Calculated properties

Task: estimate the r²SCAN result for RbBa3TaO6 (R-3c).
Answer: theoretical minimum direct band gap 4.07 eV and theoretical band gap with SOC 4.01 eV

Task: estimate the HSE result for NaNiPdO4 (Imma).
Answer: theoretical minimum direct band gap 2.10 eV

Q: What does HSE give for Sn4OF6 (#19)?
A: The theoretical minimum direct band gap is 4.41 eV, the theoretical band gap with SOC is 3.93 eV and the theoretical min. direct gap (incl. SOC) is 4.38 eV.

Q: What does HSE give for Rb5LiNiSi2O8 (#15)?
A: The theoretical minimum direct band gap is 4.52 eV and the theoretical band gap with SOC is 4.50 eV.

Task: estimate the HSE result for Zn4MnO5 (#156).
Answer: theoretical minimum direct band gap 1.52 eV

Q: What does HSE give for Nd2Ti2O7 (P21) (remark: 4f levels left out)?
A: The theoretical minimum direct band gap is 4.55 eV.

Task: estimate the r2SCAN+rVV10 result for KTlAgBr5 (C2/c).
Answer: theoretical minimum direct band gap 0.82 eV and theoretical band gap with SOC 0.74 eV

Task: estimate the HSE result for RaSrMnWO6 (#216).
Answer: theoretical minimum direct band gap 3.23 eV and theoretical band gap with SOC 3.20 eV

Task: estimate the r²SCAN result for Ca2WN3 (#2).
Answer: theoretical minimum direct band gap 1.25 eV and theoretical band gap with SOC 1.17 eV

Q: What does HSE give for RbCuO (#139)?
A: The theoretical minimum direct band gap is 2.75 eV and the theoretical band gap with SOC is 2.75 eV.

Q: What does r2SCAN+rVV10 give for NH4PO2N2H4 (#14)?
A: The theoretical minimum direct band gap is 5.11 eV.

Task: estimate the HSE result for Fr3Rb2IO6 (#12).
Answer: theoretical minimum direct band gap 2.94 eV, theoretical band gap with SOC 2.91 eV and theoretical min. direct gap (incl. SOC) 2.94 eV